Computed values

Within r2SCAN, amorphous Cu36Y31Zr17Co16 (at.%) (remark: a learned potential made the glass) is found to have a mass per unit volume of 6.474 g cm⁻³, a mean number of nearest neighbours of 11.853, a mean bond distance of 2.997 Å and an energy of formation from the elements of -0.079 eV per atom.
Within r2SCAN+rVV10, amorphous In20Ga8Se6S66 (at.%) (remark: a learned potential made the glass; this method failed its lab check; its conductivities tend to be low) is found to have an Allen-Feldman thermal conductivity at 600 K of 0.204 W/(m·K).
amorphous Ge15As34Se51 (at.%) was studied in r2SCAN+rVV10 (remark: a learned potential made the glass; its conductivities tend to be high), where its Cahill-Watson-Pohl minimum thermal conductivity at T = 300 K equals 0.28 W/(m·K), its high-temperature minimum thermal conductivity (Cahill model) equals 0.29 W/(m·K), its compressional wave velocity equals 2.32 km s⁻¹ and its transverse sound speed c_T equals 1.27 km s⁻¹.
Within r2SCAN+rVV10, amorphous Si50B45Ti5 oxide (remark: a learned potential made the glass; the cells have voids) is found to have a Cahill-Watson-Pohl minimum thermal conductivity at T = 300 K of 0.92 W/(m·K), a high-temperature minimum thermal conductivity (Cahill model) of 1.0 W/(m·K), a compressional wave velocity of 4.91 km s⁻¹ and a transverse sound speed c_T of 2.87 km s⁻¹.